Calculated properties

Task: estimate the GGA-PBE result for Pb2ZrHfO6 (P4mm, tetragonal).
Answer: directionally averaged hole effective mass (harmonic mean) 0.581 m₀

Task: estimate the HSE result for a nanosheet of VSeTe.
Answer: magnetization M 0.33 Bohr magnetons per atom

Task: estimate the WC result for half-Heusler ErAuSn (F-43m, cubic).
Answer: magnetization M 0.88 Bohr magnetons per atom

Q: What does r²SCAN+rVV10 give for Cu2ClF (P4/mmm, tetragonal)?
A: The cell volume per atom is 13.6 Å^3/atom.

Q: What does r²SCAN give for Ta3Ti2V2C7 (R-3m, rhombohedral) (remark: doubtful: it includes the strain energy of another functional's geometry)?
A: The E_f is -0.78 eV/atom.

Task: estimate the GGA-PBE result for cubic Ba2BiTaO6 (-0.8% equibiaxial strain in (001)).
Answer: strain-induced change in total energy 2.091 meV atom⁻¹ and avg. in-plane stress (+ = tension) -2.333 GPa

In experiments on MoN (B1 (rock-salt), Fm-3m), a = 4.22 Å (sputtered film, x = 1.0 in MoNx, X-ray diffraction). In experiments on MoN (hexagonal), the density is 9.18 g/cm³ (theoretical (full) density).
Q: What does r²SCAN+D3(BJ) give for NaCl-type molybdenum mononitride?
A: The D_calc is 9.093 g cm⁻³, the average nearest-neighbor distance is 2.157 Å, the a-axis length is 4.315 Å and the min. NN distance for Mo is 2.157 Å.

Task: estimate the LDA result for h-BN (P63/mmc) (+2.4% uniaxial strain along [1-100]).
Answer: strain-induced change in total energy 13.03 meV atom⁻¹ and σ (uniaxial, tension positive) 20.06 GPa

Task: estimate the PET-MAD-S 1.6 (machine-learned potential) result for Sr2PbTiO6 (P4mm, tetragonal) (-0.5% [100] uniaxial strain).
Answer: cell volume per atom 13.9 Å^3/atom

Task: estimate the GGA-PBEsol result for Ni3Au3Sn2 (Pmm2).
Answer: D_calc 13.35 g cm⁻³, average nearest-neighbor distance 2.658 Å, a-axis length 4.345 Å, cell length b 5.711 Å, c-axis length 5.033 Å and mean bond length between the Au site and its 12 nearest neighbours 2.837 Å

Q: What does PET-OMat-S (machine-learned potential) give for Si2CGe (P-4m2, tetragonal)?
A: The cell volume per atom is 15.4 Å^3/atom.

Task: estimate the GGA-PBE result for Fe3Pt2Ni5 (C2/m, monoclinic).
Answer: theoretical energy gap 0.00 eV

Task: estimate the r²SCAN result for HfTi2Mo3N6 (P3m1, trigonal).
Answer: density of states within about 0.4 eV of the Fermi energy 0.485 states/eV per atom

As measured, Mg0.2Zn0.8O (alloy, wurtzite, P63mc) has an optical gap of 3.75 eV (film, 300 K, nominal composition, Mg fraction 0.1725 by EDX, Tauc plot of absorption).
Q: What does GGA-PBEsol give for ordered Mg0.2Zn0.8O (I-4m2, tetragonal) (-2.25% [001] uniaxial strain)?
A: The theoretical energy gap is 1.03 eV.

Q: What does MACE-MPA-0 (machine-learned potential) give for La2TiAl3O9 (Cmmm)?
A: The E_f is -3.10 eV/atom.

Q: What does r²SCAN+D3(BJ) give for tellurium dibromide (P4_2/mnm, tetragonal) (2 GPa)?
A: The directionally averaged hole effective mass (harmonic mean) is 0.494 m₀.